Q: What does DFT (r2SCAN) give for the (110) facet of Al2Ru3Ge [Cmmm]?
A: The surface energy is 2.4 J m-2.

Q: What does DFT (r2SCAN) give for the (130) facet of Ti2ZrS [Cmcm]?
A: The surface energy is 1.9 J m-2.

Q: What does DFT (r2SCAN) give for the (201) surface of SrAg [Pnma]?
A: The surface energy is 0.6 J m-2.

Q: What does r2SCAN+rVV10 give for the (310) facet of Zr3SrN4 [Pm-3m]?
A: The surface energy is 1.2 J m-2.

Q: What does DFT (r2SCAN) give for the (110) facet of WHfO4 [Cmmm]?
A: The surface energy is 1.5 J m-2.

Task: estimate the DFT (r2SCAN) result for the (102) facet of V3TiC [Pnma].
Answer: surface energy 2.6 J m-2

Task: estimate the DFT (r2SCAN) result for the (100) facet of MgSc2Ge2 [P4/mbm].
Answer: surface energy 1.3 J m-2

Q: What does DFT (r2SCAN) give for the (-122) facet of In2K3Te4 [P-1]?
A: The surface energy is 0.2 J m-2.

Q: What does DFT (r2SCAN) give for the (01-11) facet of In3Ag4Na2 [P-3m1]?
A: The surface energy is 0.5 J m-2.

Q: What does r2SCAN+rVV10 give for the (20-21) facet of Ga2CuAgO4 [P-6m2] (remark: may be polar)?
A: The surface energy is 1.3 J m-2.

Q: What does r2SCAN+rVV10 give for the (211) facet of rock-salt YbO?
A: The surface energy is 1.8 J m-2.

Task: estimate the DFT (r2SCAN) result for the (201) surface of Zr5Te [C2/m].
Answer: surface energy 1.3 J m-2

Q: What does DFT (r2SCAN) give for the (010) facet of Pd6Ba5 [Cmmm]?
A: The surface energy is 0.3 J m-2.

Task: estimate the DFT (r2SCAN) result for the (132) facet of Ta8Ti7SrC16 [P-1].
Answer: surface energy 1.3 J m-2

Q: What does r2SCAN+rVV10 give for the (100) facet of In2TeS2 [Cc] (remark: perhaps lowered by a distortion)?
A: The surface energy is 0.5 J m-2.

Q: What does r2SCAN+rVV10 give for the (111) surface of CdSnSb2 [I-42d]?
A: The surface energy is 0.6 J m-2.

Task: estimate the DFT (r2SCAN) result for the (100) facet of Ag3Pd [I4/mmm].
Answer: surface energy 1.2 J m-2

Task: estimate the DFT (r2SCAN) result for the (110) facet of zinc-blende CdS.
Answer: surface energy 0.5 J m-2

Task: estimate the DFT (r2SCAN) result for the (110) facet of Sn3SrSe4 [Pm].
Answer: surface energy 0.3 J m-2

Task: estimate the r2SCAN+rVV10 result for the (100) surface of Sr3AlSb3 [Cmce].
Answer: surface energy 0.5 J m-2

Q: What does DFT-PBEsol give for the (331) surface of fluorite-type CoSi2 [Fm-3m] (no spin)?
A: The surface energy is 1.9 J m-2.

Task: estimate the r2SCAN+rVV10 result for the (100) surface of K2ZnGeTe4 [I-42m].
Answer: surface energy 0.3 J m-2

Task: estimate the r2SCAN+rVV10 result for the (11-26) facet of Tb2Cs3Br9 [R-3c].
Answer: surface energy 0.2 J m-2

Q: What does DFT (r2SCAN) give for the (210) surface of Y16Rh15Sn [Fm-3m]?
A: The surface energy is 1.4 J m-2.

Q: What does DFT (r2SCAN) give for the (001) facet of Au5Sr7 [C2/m]?
A: The surface energy is 0.5 J m-2.

Task: estimate the DFT (LDA) result for the (01-18) facet of V2TaC2 [R-3m].
Answer: surface energy 2.6 J m-2

Task: estimate the DFT (r2SCAN) result for the (102) facet of Ni2TbP2 [I4/mmm] (NSP calculation).
Answer: surface energy 1.3 J m-2

Q: What does DFT (r2SCAN) give for the (103) facet of Cu2PrGe2 [I4/mmm]?
A: The surface energy is 1.0 J m-2.

Q: What does DFT (r2SCAN) give for the (01-18) facet of Al3Ni4Mn [R-3m]?
A: The surface energy is 1.8 J m-2.

Q: What does DFT (r2SCAN) give for the (01-12) surface of Li2CuIn2 [R-3m]?
A: The surface energy is 0.7 J m-2.

Task: estimate the DFT (r2SCAN) result for the (201) facet of SnPd2Lu2 [P4/mbm].
Answer: surface energy 1.2 J m-2

Q: What does r2SCAN+U+rVV10 give for the (201) facet of brannerite-type V2CoO6?
A: The surface energy is 0.8 J m-2.